Calculated properties

crystal  space group  case  functional  remark  thermoelectric power (TEP) at 900 K with doping of 1e+18 per cubic centimetre [μV K⁻¹]  thermoelectric power (TEP) at 900 K with doping of 1e+19 per cubic centimetre [μV K⁻¹]  thermoelectric power (TEP) at 900 K with doping of 1e+20 per cubic centimetre [μV K⁻¹]  thermoelectric power (TEP) at 900 K with doping of 1e+21 per cubic centimetre [μV K⁻¹]
ordered Ba0.5Ca0.5Te2  P4/nbm  electrons in the conduction band  r2SCAN + spin-orbit coupling  The undoped crystal's own electrons and holes change the coefficient by 10 μV/K or more up to 10¹⁹ per cm³ at 600 K and up to 10²⁰ at 900 K, and the second set's often at heavier doping and lower temperature too. Those values hang on the gap, and on giving electrons and holes the same relaxation time. r2SCAN usually makes a gap too narrow. HSE06 gives these bands a gap of 0.80 eV  -43  -208  -370  -192
Al2SiO  I-42d  holes  HSE06 + spin-orbit coupling  -  20  24  64  85
V2Mo2O11  R-3m  positive charge carriers (holes)  HSE06 + spin-orbit coupling  -  855  658  459  263
calcium closo-dodecaborate  C2/c  positive charge carriers (holes)  r2SCAN + spin-orbit coupling  The holes are so heavy that they may hop rather than move in bands, which the calculation assumes  867  669  470  274
strontium nitride bromide  R-3m  electrons in the conduction band  r2SCAN + spin-orbit coupling  -  -677  -479  -284  -116
Y4N2Se2S  C2/m  electrons in the conduction band  r2SCAN + spin-orbit coupling  -  -680  -482  -283  -87
scandium carbodiimide  C2/m  electrons in the conduction band  r2SCAN + spin-orbit coupling  -  -698  -500  -302  -109
PtSi3P2  P1  holes  r2SCAN + spin-orbit coupling  The undoped crystal's own electrons and holes change the coefficient by 10 μV/K or more up to 10¹⁹ per cm³ at 900 K, and the second set's often at heavier doping and lower temperature too. Those values hang on the gap, and on giving electrons and holes the same relaxation time. r2SCAN usually makes a gap too narrow. HSE06 gives these bands a gap of 1.00 eV  147  446  275  119